DFT results

Formula; Symmetry; System; Method; Remark; Result
ReMo2Mn; F-43m, #216; -; DFT-PBEsol; not the ground state; lowest zone-centre optic mode frequency (negative when imaginary) 104.7 cm-1
Ba6NaCd2In3; Immm, #71; +2% biaxial strain in the (010) plane, other dimensions held; DFT-r2SCAN; -; "density of electronic states g(E) within roughly 0.4 eV on either side of the Fermi level 0.806 states/eV per atom; E_strained − E_unstrained 4.756 meV/atom; avg. in-plane stress (+ = tension) 0.885 GPa"
KBe2BO3F2; R32, #155; -1.5% biaxial strain in the (10-10) plane; DFT-PBEsol; -; static dielectric constant 6
AgGa2BiSe2; I-4m2; -; DFT-PBEsol; -; E_form -0.2 eV/atom
MgSnCu3Ag; R3m, #160; -; HSE12s; -; average volume per atom 16 Å³ per atom
Sn2CdS2Se; P3m1, #156; on the lattice of Pb2CdS2Se; DFT-r2SCAN; -; "average nearest-neighbor distance ⟨dNN⟩ 2.777 Å; average of the 6 shortest interatomic distances from the Sn site 2.989 Å"
CaHOAt; C2/m, #12; -; DFT-r2SCAN; -; E_form -2.0 eV/atom
BaSr5O6; P-62m; -; r²SCAN+D3(BJ); -; average volume per atom 17 Å³ per atom